Calculated properties

Compound  Space group  Method  Result
C$_{21}$H$_{17}$N  P-1  r2SCAN+rVV10  average Bader volume per C atom 10.6 Å^3; average Bader volume per H atom 7.0 Å^3; average Bader volume per N atom 16.1 Å^3
YMg$_{2}$Pt$_{2}$  I4/mmm  r²SCAN  average Bader volume per Y atom 15.9 Å^3; average Bader volume per Mg atom 6.2 Å^3; average Bader volume per Pt atom 35.5 Å^3
La$_{16}$Mg$_{3}$Ni$_{4}$Al  R3m  r²SCAN  average Bader volume per La atom 31.1 Å^3; average Bader volume per Mg atom 25.9 Å^3; average Bader volume per Ni atom 25.8 Å^3; average Bader volume per Al atom 39.8 Å^3
Sc$_{2}$ZnIn  P4/mmm  r²SCAN  average Bader volume per Sc atom 12.8 Å^3; average Bader volume per Zn atom 24.9 Å^3; average Bader volume per In atom 30.7 Å^3
Y$_{12}$Ni$_{6}$Pd  Im-3  r²SCAN  average Bader volume per Y atom 20.0 Å^3; average Bader volume per Ni atom 25.4 Å^3; average Bader volume per Pd atom 42.2 Å^3
Li3NbO4  I-43m  r²SCAN  average Bader volume per Li atom 2.9 Å^3; average Bader volume per Nb atom 9.0 Å^3; average Bader volume per O atom 14.1 Å^3
Li$_{2}$ZnSe$_{2}$  P3m1  r2SCAN+rVV10  average Bader volume per Li atom 3.7 Å^3; average Bader volume per Zn atom 14.8 Å^3; average Bader volume per Se atom 35.8 Å^3
Ba3ZrIr2O9  P63/mmc  r²SCAN  average Bader volume per Ba atom 21.8 Å^3; average Bader volume per Zr atom 9.9 Å^3; average Bader volume per Ir atom 11.6 Å^3; average Bader volume per O atom 12.3 Å^3
Ca$_{2}$Cu$_{4}$ZnGe$_{3}$  P-4m2  r²SCAN  average Bader volume per Ca atom 13.5 Å^3; average Bader volume per Cu atom 16.1 Å^3; average Bader volume per Zn atom 16.0 Å^3; average Bader volume per Ge atom 21.1 Å^3
TiNi$_{9}$Ga$_{2}$  P4/mmm  r²SCAN  average Bader volume per Ti atom 8.8 Å^3; average Bader volume per Ni atom 11.5 Å^3; average Bader volume per Ga atom 11.0 Å^3
PtN$_{2}$S$_{2}$  C2/m  r2SCAN+rVV10  average Bader volume per Pt atom 15.8 Å^3; average Bader volume per N atom 18.0 Å^3; average Bader volume per S atom 23.4 Å^3
Ba$_{2}$Pd$_{4}$AgSb$_{3}$  P-4m2  r²SCAN  average Bader volume per Ba atom 25.8 Å^3; average Bader volume per Pd atom 22.2 Å^3; average Bader volume per Ag atom 20.8 Å^3; average Bader volume per Sb atom 26.1 Å^3
La$_{6}$Sn$_{2}$CN  Fm-3m  r²SCAN  average Bader volume per La atom 24.8 Å^3; average Bader volume per Sn atom 47.0 Å^3; average Bader volume per C atom 17.6 Å^3; average Bader volume per N atom 15.2 Å^3
NaCa$_{2}$ScBr$_{8}$  P2/m  r2SCAN+rVV10  average Bader volume per Na atom 9.5 Å^3; average Bader volume per Ca atom 13.8 Å^3; average Bader volume per Sc atom 10.5 Å^3; average Bader volume per Br atom 39.5 Å^3
LaMg$_{6}$Ag$_{2}$  P4/mmm  r²SCAN  average Bader volume per La atom 26.0 Å^3; average Bader volume per Mg atom 17.4 Å^3; average Bader volume per Ag atom 40.2 Å^3
ScRuCuAl  Pmmm  r²SCAN  average Bader volume per Sc atom 9.7 Å^3; average Bader volume per Ru atom 23.0 Å^3; average Bader volume per Cu atom 17.2 Å^3; average Bader volume per Al atom 9.0 Å^3